DFT results

- lead metatantalate [P4/mmm]: hybrid DFT (HSE06) computed bandgap 3.4 eV
- ScZr2Nb5Cu4 [P4/mmm]: DFT (r2SCAN) magnetization M 0.0 Bohr magnetons per atom